Computed values

PBE0-D3(BJ)//ωB97X-D3(BJ) gives the product complex of the gas-phase ligand exchange Mo(CH2CHCH2)Cp(CO)2 + SiCl4 → MoCpCl(CO)2 + SiCl3CH2CHCH2 (singlet) (remark: not checked against measurements) an enthalpy at 298 K relative to the separated reactants of -1.3 kJ/mol.

r²SCAN on HSE06 geometries predicts that Sc on Al's site next to a vacancy of N in wurtzite AlN in P63mc (charge 0, spin 1/2, about Cs symmetry, nucleus: Sc with 4 N at 2.08 to 2.88 Å, part of the defect and with the most spin) has a net spin on the atom (in its Voronoi cell) of 0.358 electrons.

DD-PBE0 on HSE06 geometries predicts that Ca on Zr's site next to N on O's site in monoclinic ZrO2 in P21/c (charge +2, spin 1/2, on the O site with 3 Zr at a mean 2.09 Å, about C1 symmetry, nucleus: O with 1 N at 1.37 Å and 3 Zr at 2.27 to 2.39 Å, 1.37 Å from the atom with the most spin) has an isotropic ¹⁷O hyperfine coupling a of -12.1 MHz, an axial ¹⁷O hyperfine coupling b (A∥ = a + 2b) of -21.3 MHz, a quadrupole coupling eQVzz/h of ¹⁷O of -12.1 MHz and a net spin on the atom (in its Voronoi cell) of 0.111 electrons.

r²SCAN molecular dynamics gives the recoil ejection of HfBr from the surface of m-HfO₂(1̄11) surface, modified from bare by replacing O with 2 Br (0.8 nm⁻²) (Hf at z_top − 2.67 Å (z_top = highest atom), HfBr kicked as one unit along the outward normal with its shared ligands, bonded to the surface via 6 Hf-O and 1 Br-Hf, A = 1.31 nm², T = 0 K, 20.61 eV recoil, single trajectory, fragment = kicked atoms + ligands that went with them − any that came off) a kinetic energy of the departing fragment along the normal (at 14.54 fs) of 18.35 eV, a kinetic energy of the departing fragment along the normal (at 29.54 fs) of 15.15 eV, a kinetic energy of the departing fragment along the normal (at 43.29 fs) of 12.73 eV, a kinetic energy of the departing fragment along the normal (at 60.76 fs) of 10.59 eV, a kinetic energy of the departing fragment along the normal (at 78.48 fs) of 9.13 eV and a kinetic energy of the departing fragment along the normal (at 99.48 fs) of 7.79 eV.

RPBE on rescaled r²SCAN geometries predicts that a free-standing [010] nanowire (d = 0.87 nm) of PdSi in Pnma (Pd₇Si₇ per period, 14 atoms in total) (remark: not checked against measurements) has an excess energy over the bulk crystal (0 K) of 0.595 eV/atom and an excess energy per nominal surface area (0 K) of 1.38 J/m².

DFT-r2SCAN predicts that a Ga atom (bonded to 4 O; 3.74 Å from the defect) at interstitial H (charge -1; as H on metal; nearest metals Ga at 1.5 Å, Ga at 2.4 Å, Ga at 3.1 Å, Ga at 3.2 Å and Ga at 3.3 Å) in glassy Ga₂O₃ (remark: such values missed their lab check; a learned potential made the glass; usually not the lowest form at this charge) has a quadrupole coupling C_Q of ⁷¹Ga of 21.3 MHz and a field-gradient asymmetry η of 0.81.

RPBE predicts that Sc diffusion along the coincidence interface of Rh(111) with O-terminated α-quartz SiO₂(0001) (surface cell ratio 13:4, misorientation 13.9°, ε1 = -1.5% and ε2 = -1.5% in SiO₂) (remark: the same calculation in r2SCAN missed its lab check; an idealized interface; metastable, as the host can rebuild around the defect) has an energy of the substitutional Sc above the most stable state of Sc there of 0.00 eV, an energy of the pair of substitutional Sc and a vacancy on Rh sites above the most stable state of Sc there of 0.20 eV and an energy of the Sc interstitial or interstitialcy above the most stable state of Sc there of 0.05 eV.

DFT-PBEsol gives the band of the C-H stretch of CH3 bonded to N (the 2nd highest in wavenumber of 3 such; one mode per cell) at the reacting site after the step SiMe3(NMe2) → SiMe3* + NMe2* on bare hexagonal La2O3(0001) (1.2 nm² cell) (remark: such values missed their lab check in r2SCAN+rVV10; the product may have lower forms) a harmonic wavenumber of 2810 cm-1.

rev-vdW-DF2//r²SCAN+rVV10 predicts that SiH(NMe2)3 adsorbed on α-cristobalite SiO2(101) with 4.9 F per nm² (molecular adsorption, coverage 0.61 nm⁻²) (remark: not checked against measurements) has an adsorption energy (negative if bound) of -0.51 eV.

r²SCAN+rVV10 predicts that one NO molecule on free-standing monolayer H-phase MoS₂ with a seven-atom vacancy of one Mo and its six S neighbours (in the physisorbed state) (remark: the molecule can also react with the sheet) has a distance of its centre of mass from the sheet's mid-plane of 3.30 Å, a lateral distance of its centre of mass from the defect's centre of 0.13 Å, an angle between the line from the molecule's N to its O and the normal that points away from the sheet of 160 degrees, a Bader charge of the molecule of 0.00 e, a shortest distance from the molecule's O to the sheet's S of 3.54 Å and a shortest distance from the molecule's O to the sheet's Mo of 4.14 Å.

ωB97M-V//ωB97X-D3(BJ) gives the gas-phase ion-pair formation e⁻ + PdH(hfac) → PdH⁺ + hfac⁻ + e⁻ (hfac: hexafluoroacetylacetonato) (remark: not checked against measurements) a thermochemical threshold energy at 0 K of 7.25 eV.

HSE06 + transition-state theory with r²SCAN prefactors predicts that H interstitial in an amorphous In-Zn mixed oxide (In:Zn = 1:2 by moles of metal) (S6 (156-atom structural model)) (remark: a learned potential made the glass; the activation energy is too high, to judge by measurements) has a log10 of the diffusivity's Arrhenius prefactor in cm²/s (charge +1, 100 to 400 °C) of -0.5.

r²SCAN ΔSCF predicts that the C–Sc complex (C_Si–Sc_Si) in 4H-SiC (4H polytype, charge -1, on the Si site with 4 C at 1.88 to 1.89 Å, atom: Sc with 4 C at 2.10 to 2.15 Å, part of the defect) (remark: such values missed their lab check, which had only other elements) has a core-level Sc 2p binding-energy shift (relative to Sc on Si's site at charge -1) of -0.04 eV, an initial-state part of the Sc 2p shift (relative to Sc on Si's site at charge -1) of 0.00 eV and a final-state (screening) part of the Sc 2p shift (relative to Sc on Si's site at charge -1) of -0.04 eV.

HSE06 on r²SCAN+rVV10 geometries gives Zn/Nb-substituted SrHfO₃ in the perovskite structure (1 Hf-site Zn and 2 Hf-site Nb per 8 f.u.) (space group P1̄, lowest-energy configuration sampled, fully relaxed at zero pressure) (remark: not checked against measurements) a calculated band gap of 3.9 eV.

RPBE//rev-vdW-DF2 predicts that the reaction WCl6* + BH2* → WCl5* + BH2Cl* on W(110) (remark: only an estimate, as no saddle converged; further bonds break past the saddle) has an activation barrier from the separately adsorbed reactants of 0.03 eV.

DFT-r2SCAN gives arsenic on the titanium sublattice at the γ_us configuration for (101̄0) slip by 1/3[1̄21̄0] in Ti in P6₃/mmc (remark: not checked against measurements; this method probably overstates the magnetism) a segregation energy (on the site nearest the fault plane, negative if bound) of 0.288 eV and a segregation energy (on the lowest site near the fault, negative if bound) of -0.435 eV.

B3LYP-D4/C-PCM with no outer waters predicts that [Cu(C₆H₈N₃O₂)(H₂O)] in water (distorted trigonal planar, singlet, ligand bound by 1 amine N and 1 ring N, protonated at ring N; ligand, in any protonation state: L-histidinate) has a O-H bond length of the most positive H of 0.971 Å, a zero-point energy of 457.9 kJ/mol and a coordination number of Cu of 3.

DFT-r2SCAN gives a Zn atom (bonded to 4 O; 4.00 Å from the defect) at an O vacancy holding two H (charge +2; as one H on metal and a hydroxyl; the missing O was bonded to 4 Zn; nearest metals Zn at 1.9 Å, Zn at 2.0 Å, Zn at 2.4 Å, Zn at 2.7 Å and Zn at 3.5 Å) in amorphous gallium-zinc oxide (1:5 Ga:Zn) (remark: not checked against measurements; a learned potential made the glass; without the cell's charged background, about 0.2 eV higher per unit of positive charge; with the core hole its sign may differ) an initial-state Zn 1s binding-energy shift (relative to its element's mean in the defect-free film) of -0.03 eV and an initial-state Zn 1s binding-energy shift (relative to the same atom without the defect) of -0.01 eV.

ωB97X-D3(BJ) predicts that the gas-phase addition Mo((CH3)3CN)2(N(CH3)2)2 + HCl → Mo((CH3)3CNH)((CH3)3CN)(N(CH3)2)2Cl has a Hirshfeld charge on the Mo in the product of 0.79 e.

RPBE//rev-vdW-DF2 predicts that the reaction Rh(acac)(cod)* → Rh(CH3C(O)CHC(CH2)O)(cod)* + H* on Rh(211) precovered with 11.2 H per nm² (1.78 nm² cell, acac: acetylacetonate, cod: 1,5-cyclooctadiene) (remark: the clean surface was searched harder than the layer; it binds differently on the clean surface) has an energy of the transition state less that on the clean surface, both relative to the gas of 1.19 eV.

LAK on r²SCAN geometries gives a Zn atom (bonded to 4 O at 1.90 to 2.20 Å) in amorphous In-Ga-Zn-O (In:Ga:Zn = 1:1:2) (pristine, quenched model 8) (remark: such values missed their lab check; a learned potential made the glass; the sign means little, as η is near 1) a quadrupole coupling C_Q of ⁶⁷Zn of 29.0 MHz.

LAK on r²SCAN geometries predicts that an In atom (bonded to 6 O at 2.05 to 2.43 Å) in amorphous In-Ga-Zn oxide (In:Ga:Zn = 2:1:2) (defect-free, quenched sample 6) (remark: such values missed their lab check, which had only other elements; a learned potential made the glass) has a quadrupole coupling C_Q of ¹¹⁵In of -309 MHz.

DFT-PBEsol predicts that the band of the antisymmetric B-H stretch of BH2 bonded to two Ge (one mode per cell) at the reacting site after the step BH3(g) → BH2* + H* (at the two atoms of one dimer (bare Ge and bare Ge)) on clean Ge(001)-2×1 (2.6 nm² cell) (remark: other bonds also changed, which the equation doesn't show; the product may have lower forms) has a mean length of the stretching bonds of 1.213 Å.

LAK on r²SCAN geometries predicts that a Ga atom (bonded to 4 O at 1.80 to 1.94 Å) (the lower in coupling of 2 such) in amorphous indium-gallium oxide (1:2 In:Ga) (pristine, quenched model 3) (remark: such values missed their lab check; a learned potential made the glass) has a quadrupole coupling C_Q of ⁷¹Ga of 22.2 MHz.

PBEsol on HSE06 geometries predicts that a Cu-for-Mg substitution in MgO (charge +1, spin 1, about Oh symmetry, nucleus: Mg with 6 O at 2.08 to 2.11 Å, 2.98 Å from the atom with the most spin, mean of 12 alike) has a net spin on the atom (in its Voronoi cell) of -0.002 electrons.

ωB97M-V/SMD//B3LYP-D4 predicts that the aqueous cleavage of the Si-O bond of Si(OSiH3)2(O⁻)-OSiH3 (a cluster model of SiO2 in an alkali) by water (3 further explicit waters, in pure water, associative path) (remark: this method missed its lab check) has a Gibbs energy barrier at 25 °C (largest rise from the reactants or any minimum reached first) of 68.5 kJ/mol and a log10 of the Eyring rate per bond in s⁻¹ (25 °C, in pure water) of 0.8.

r²SCAN-D4/SMD//B3LYP-D4 predicts that Ta–N bond scission by HCl(aq) in the TaO(OH)₂-NHTaO(OH)₂ cluster model of an oxidized Ta nitride surface (pathway with the new ligand coordinating to the metal first, 3 additional explicit waters, preformed etchant complex at 1 mol/L) (remark: this method missed its lab check; the change with temperature is unreliable; the metal has fewer neighbors than in many solids, so may react far more easily than its film; the metal may hold too few waters; ωB97M-V's barriers on metals are below measured ones; forms with a further bridge, which can be much lower, were left out) has a log10 of the Eyring rate per bond in s⁻¹ (80 °C, 1 mol/L of preassociated etchant) of 5.9.

LAK ΔSCF on r²SCAN geometries gives a Zn atom (with a share of the trapped electrons; neighbours O at 2.00, 2.01 and 2.08 Å; nearest metal Zn at 2.39 Å; 2.55 Å from the defect) at interstitial H (charge -1; as a hydroxyl; nearest metals Ga at 2.4 Å, Zn at 2.5 Å, Zn at 3.1 Å, Ga at 3.1 Å and Zn at 3.2 Å) in amorphous gallium-zinc oxide (2:1 Ga:Zn) (remark: not checked against measurements; a learned potential made the glass; it may ionize in a larger cell; metals trap two of the electrons; without the cell's charged background, about 0.2 eV higher per unit of positive charge) a core-level Zn 2p binding-energy shift (relative to its element's mean in the defect-free film) of -0.71 eV.

PBE0-D3(BJ) on r²SCAN+rVV10 geometries gives the reaction Si-C + HBr → Si-Br + H-C of one molecule with one Si-C bond in organosilicate glass (SiCOH) with 25% of the bridging O atoms replaced by CH₂ (Si₃₂C₁₆O₄₈H₃₂ supercell) (at one 1.87 Å Si–C linkage selected for a low-energy saddle point, target Si bonded to 2 O and 2 C, leaving C to 2 H and 2 Si, with Si–C–X angles of 109°, 110° and 111°) (remark: barely checked against measurements; the glass is a bond-switching model; probably about 0.2 eV too low, to judge by coupled cluster on molecules; the highest of 2 saddles) a transition-state energy (relative to the free gas and the empty glass) of 0.94 eV and an activation barrier (from the molecule's lowest state beside the bond) of 1.48 eV.

RPBE//rev-vdW-DF2 gives SiH(CH₃)₃* decomposition into SiH(CH₃)₂* and CH₃* on the Ru(0001) surface carrying 2.5 acac groups per nm² (1.59 nm² cell, acac: acetylacetonate) (remark: the saddle has no imaginary mode on a rigid slab; DFT didn't follow the whole path; an earlier saddle may be higher) an activation barrier from the adsorbed reactant of 1.94 eV.

DFT-r2SCAN predicts that a Mn interstitial in cubic ZnS (ground-state configuration along the migration path) (remark: not checked against measurements) has an isotropic principal value of the elastic dipole (positive if it expands the crystal) (charge +2, Fermi level at the valence band top) of 12.1 eV.

r²SCAN+rVV10//rev-vdW-DF2 gives the reaction Ni(tmeda)Cl2(g) + 8/3 SiH3N(CH3)2(g) → NiSi2(s) + tmeda(g) + 2/3 SiHCl3(g) + 8/3 HN(CH3)2(g) + 7/3 H2(g) (tmeda: tetramethylethylenediamine) (remark: this method missed its lab check, putting depositions too far uphill) an electronic reaction energy of -1.02 eV, a reaction free energy with each gas at 1 bar (200 °C) of -2.84 eV, a reaction free energy with each gas at 1 bar (300 °C) of -3.21 eV and a reaction free energy with each gas at 1 bar (400 °C) of -3.58 eV.